First-principles data

We ran binary-encounter-Bethe (BEB) theory on G0W0 levels//ωB97X-D3(BJ) on gaseous SiMe3(OAc) (name: (acetato)trimethylsilane) (remark: not checked against measurements) and found that its total ionisation cross section σ_ion for 100 eV electrons is 20.0 Å², its total ionisation cross section σ_ion for 200 eV electrons is 16.1 Å², its total ionisation cross section σ_ion for 500 eV electrons is 9.50 Å² and its total ionisation cross section σ_ion for 1000 eV electrons is 5.77 Å².
We ran binary-encounter-Bethe (BEB) theory on G0W0 levels//ωB97X-D3(BJ) on gaseous HOCH2CH2OH (name: ethylene glycol) (remark: not checked against measurements) and found that its total ionisation cross section σ_ion for 100 eV electrons is 9.36 Å², its total ionisation cross section σ_ion for 200 eV electrons is 7.80 Å², its total ionisation cross section σ_ion for 500 eV electrons is 4.75 Å² and its total ionisation cross section σ_ion for 1000 eV electrons is 2.92 Å².
When gaseous Ti(NCO)4 (name: tetrakis(isocyanato)titanium) is calculated with binary-encounter-Bethe (BEB) theory on G0W0 levels//ωB97X-D3(BJ) (remark: not checked against measurements), the total ionisation cross section σ_ion for 100 eV electrons is 21.3 Å², the total ionisation cross section σ_ion for 200 eV electrons is 18.2 Å², the total ionisation cross section σ_ion for 500 eV electrons is 11.3 Å² and the total ionisation cross section σ_ion for 1000 eV electrons is 7.03 Å².
When gaseous SiHF2I (name: difluoroiodosilane) is calculated with binary-encounter-Bethe (BEB) theory on G0W0 levels//ωB97X-D3(BJ) (remark: not checked against measurements), the total ionisation cross section σ_ion for 100 eV electrons is 9.62 Å², the total ionisation cross section σ_ion for 200 eV electrons is 7.75 Å², the total ionisation cross section σ_ion for 500 eV electrons is 4.64 Å² and the total ionisation cross section σ_ion for 1000 eV electrons is 2.84 Å².
We ran binary-encounter-Bethe (BEB) theory on G0W0 levels//ωB97X-D3(BJ) on gaseous MnO2 (name: manganese dioxide) (remark: not checked against measurements) and found that its total ionisation cross section σ_ion for 100 eV electrons is 6.69 Å², its total ionisation cross section σ_ion for 200 eV electrons is 5.97 Å², its total ionisation cross section σ_ion for 500 eV electrons is 3.90 Å² and its total ionisation cross section σ_ion for 1000 eV electrons is 2.48 Å².
When gaseous Si(CF3)Cl (name: chloro(trifluoromethyl)silicon) is calculated with binary-encounter-Bethe (BEB) theory on G0W0 levels//ωB97X-D3(BJ) (remark: not checked against measurements), the total ionisation cross section σ_ion for 100 eV electrons is 11.1 Å², the total ionisation cross section σ_ion for 200 eV electrons is 9.36 Å², the total ionisation cross section σ_ion for 500 eV electrons is 5.81 Å² and the total ionisation cross section σ_ion for 1000 eV electrons is 3.61 Å².
We ran binary-encounter-Bethe (BEB) theory on G0W0 levels//ωB97X-D3(BJ) on gaseous AlMe2(OMe) (name: methoxodimethylaluminium) (remark: not checked against measurements) and found that its total ionisation cross section σ_ion for 100 eV electrons is 13.9 Å², its total ionisation cross section σ_ion for 200 eV electrons is 11.0 Å², its total ionisation cross section σ_ion for 500 eV electrons is 6.38 Å² and its total ionisation cross section σ_ion for 1000 eV electrons is 3.86 Å².
We ran binary-encounter-Bethe (BEB) theory on G0W0 levels//ωB97X-D3(BJ) on gaseous ZnFI (name: fluoroiodozinc) (remark: not checked against measurements) and found that its total ionisation cross section σ_ion for 100 eV electrons is 8.72 Å², its total ionisation cross section σ_ion for 200 eV electrons is 7.27 Å², its total ionisation cross section σ_ion for 500 eV electrons is 4.64 Å² and its total ionisation cross section σ_ion for 1000 eV electrons is 2.96 Å².
When gaseous SiF2(NH2)2 (name: diaminodifluorosilane) is calculated with binary-encounter-Bethe (BEB) theory on G0W0 levels//ωB97X-D3(BJ) (remark: not checked against measurements), the total ionisation cross section σ_ion for 100 eV electrons is 9.91 Å², the total ionisation cross section σ_ion for 200 eV electrons is 8.48 Å², the total ionisation cross section σ_ion for 500 eV electrons is 5.29 Å² and the total ionisation cross section σ_ion for 1000 eV electrons is 3.29 Å².
When gaseous ScCl2(OiPr) (name: dichloro(isopropoxo)scandium) is calculated with binary-encounter-Bethe (BEB) theory on G0W0 levels//ωB97X-D3(BJ) (remark: not checked against measurements), the total ionisation cross section σ_ion for 100 eV electrons is 20.0 Å², the total ionisation cross section σ_ion for 200 eV electrons is 15.9 Å², the total ionisation cross section σ_ion for 500 eV electrons is 9.30 Å² and the total ionisation cross section σ_ion for 1000 eV electrons is 5.63 Å².
We ran binary-encounter-Bethe (BEB) theory on G0W0 levels//ωB97X-D3(BJ) on gaseous MeCH=NH (name: ethanimine) (remark: not checked against measurements) and found that its total ionisation cross section σ_ion for 100 eV electrons is 7.49 Å², its total ionisation cross section σ_ion for 200 eV electrons is 6.00 Å², its total ionisation cross section σ_ion for 500 eV electrons is 3.54 Å² and its total ionisation cross section σ_ion for 1000 eV electrons is 2.15 Å².
We ran binary-encounter-Bethe (BEB) theory on G0W0 levels//ωB97X-D3(BJ) on gaseous HI (name: hydrogen iodide) (remark: not checked against measurements) and found that its total ionisation cross section σ_ion for 100 eV electrons is 5.29 Å², its total ionisation cross section σ_ion for 200 eV electrons is 3.81 Å², its total ionisation cross section σ_ion for 500 eV electrons is 2.07 Å² and its total ionisation cross section σ_ion for 1000 eV electrons is 1.22 Å².
We ran binary-encounter-Bethe (BEB) theory on G0W0 levels//ωB97X-D3(BJ) on gaseous TaCl4(OSiMe3) (name: tetrachloro(trimethylsiloxo)tantalum) (remark: not checked against measurements) and found that its total ionisation cross section σ_ion for 100 eV electrons is 30.8 Å², its total ionisation cross section σ_ion for 200 eV electrons is 24.1 Å², its total ionisation cross section σ_ion for 500 eV electrons is 13.9 Å² and its total ionisation cross section σ_ion for 1000 eV electrons is 8.37 Å².